Simulation summary

At the PBEsol+DMFT level, Zr6RuSe2 (P-62m) shows a largest persistent d-electron local moment in the paramagnet of 0.070 μ_B, an instantaneous d-shell moment (maximum over sites) of 1.515 μ_B and a m*/m$_{band}$ of 1.011.
According to HSE12s, substitutional Ta on the Zr site (Ta$_{Zr}$) in Sc-Zr-Au-Zn compound ScZrAuZn (P4mm, no. 99) (1 in every 8 substituted) has a N(E) within ~0.4 eV of E$_{F}$ of 0.634 states/eV per atom.
At the PET-OMat-S (machine-learned potential) level, HfZr2Ga2 (P4/mbm) shows a single-crystal elastic constant C44 of 94.61 GPa, a Poisson's ratio (Voigt–Reuss–Hill average) of 0.243, a longitudinal acoustic velocity (polycrystalline average) of 5.000 km s⁻¹, an aggregate shear-wave velocity V$_{S}$ of 2.913 km s⁻¹ and a Θ$_{D}$ (elastic) of 355.1 K.
According to PBEsol, substitutional Sr on the Ba site (Sr$_{Ba}$) (site 2 of 2) in barium iron aluminum oxide Ba$_{3}$Fe$_{2}$AlO$_{9}$ (P$\bar{3}$m1, no. 164) (1 in every 9 substituted) has a N(E) within ~0.4 eV of E$_{F}$ of 0.269 states/eV per atom, a spin polarization near E$_{F}$ of 6.01 %, a net spin magnetization integrated over the cell of 20.59 μ_B and a largest atomic spin magnetic moment of 2.681 μ_B.
According to HSE06, the lanthanum zirconium germanide LaZrGe (P4/nmm, no. 129) has a N(E) within ~0.4 eV of E$_{F}$ of 0.914 states/eV per atom.
According to PET-OMat-S+D3(BJ) (machine-learned potential), Ca2MgS3 (Immm) (remark: without LO-TO splitting) has a maximum zone-center phonon frequency (no LO-TO splitting) of 293 cm⁻¹.
At the WC level, the (001) face of cesium aluminum selenide CsAlSe$_{2}$ (C2/c, no. 15) (5.5 Å thick layer) shows a valence band maximum below the vacuum level of 4.7 eV.
At the HSE06 level, the (010) face of LiCNS (Pnma, no. 62) (7.3 Å thick layer) (remark: doubtful: the cells may differ in a second way, such as a distortion that only some of them made, so their differences needn't come from the stated change) shows an EA of 1.6 eV.